Calculated properties

arsenic pentasulfide (No. 15) by r²SCAN+rVV10 => electron effective mass along a direction 7° from [001] 0.55 mₑ, conduction-band effective mass 7° off the bc-plane normal 2.9 mₑ, electron effective mass along [010] 4.0 mₑ
Li₂(O₂)Br₂ (No. 12) by r²SCAN+rVV10 shifted to the HSE06 gap => E_onset (direct absorption, α = 1/μm) 3.41 eV, calculated absorption onset relative to the band gap 0.16 eV, E_onset (direct absorption, α = 10/μm) 8.00 eV, 589 nm absorption coefficient due to k-conserving transitions 0.00 per μm, maximum theoretical PV efficiency for a 0.5-micrometer-thick absorber (direct absorption only) 1.5 %
Y₂InSn (No. 11) by r2SCAN meta-GGA => ⟨ε2^inter⟩ (800–2500 nm) 18
LiAgInF5 (C2/c) by r2SCAN meta-GGA => average Bader charge of Li 0.91 e, average Bader charge of Ag 0.80 e, average Bader charge of In 2.20 e, average Bader charge of F -0.78 e
Ag2CuI3 (Cmc21) by r²SCAN+rVV10 => volume per atom 31.7 Å³/atom
CuAuAl (No. 40) by r2SCAN meta-GGA => electron occupation of the 3d subshell per copper atom 9.8, Cu 3d-band center vs. EF (occupied states) -3.26 eV, electron occupation of the 5d subshell per gold atom 9.6, Au 5d-band center vs. EF (occupied states) -5.66 eV, electron occupation of the 3p subshell per aluminum atom 2.6, Al 3p-band center vs. EF (occupied states) -4.47 eV
ZrTiCu₄ (No. 123) by r2SCAN meta-GGA => unscreened Drude plasma energy 2.77 eV, minimum unscreened ħω_p over polarizations 1.79 eV, energy of the lowest-lying plasmon 13.45 eV, solar absorptance αs (opaque) 45 %, visible light transmittance of a 10 nm film 24 %, hyperbolic window width 0.00 eV
C₁₄H₈Cd₃N₁₀S₆ (No. 2) by r²SCAN+rVV10 => pressure derivative of the band gap -90.9 meV/GPa, calculated dE_g/d ln V 1.36 eV, calculated derivative of the smallest direct gap with respect to ln V 1.44 eV, bulk modulus (K) 15.0 GPa
Sr3Au4Al4 (I-43m) by r2SCAN meta-GGA => spectral position of the reflectivity minimum 490 nm, reflectance at the dip 52 %
C₁₆H₁₆BeN₂O₃ (No. 2) by r²SCAN+rVV10 => convex hull distance ΔE_hull 178 meV per atom, energy of cohesion 5.09 eV per atom, theoretical density 1.40 g/cm3
Rb₃Ce₃HfS₈ (No. 166) by r²SCAN+rVV10 => saturation magnetization 0.026 T
Y₂ScZrAs₄ (No. 10) by r2SCAN meta-GGA => unscreened Drude plasma energy 3.89 eV, minimum unscreened ħω_p over polarizations 3.83 eV, energy of the lowest-lying plasmon 17.00 eV, solar absorptance αs (opaque) 60 %, visible light transmittance of a 10 nm film 34 %, hyperbolic window width 0.00 eV